Simulation summary

Formula & Case & Method & Remark & s-projected atomic spin population (PAW sphere) [electrons] & p component of the local spin magnetization in the PAW sphere [electrons] & n$_d$↑ − n$_d$↓ in the atom's PAW sphere [electrons] \\
\hline
amorphous InGaZnO4 & In atom (neighbours O at 2.02, 2.05, 2.08, 2.32 and 2.33 Å; nearest metal Ga at 3.13 Å; 5.38 Å from the defect) at an O vacancy (charge +1; the missing O was bonded to 1 Ga and 2 Zn; nearest metals Zn at 1.8 Å, Zn at 2.6 Å, Ga at 3.5 Å, Zn at 3.6 Å and Zn at 3.6 Å) & LAK on r²SCAN geometries & a learned potential made the glass; it may ionize in a larger cell; this form is never the stable one in HSE06 & 0.001 & 0.000 & 0.000 \\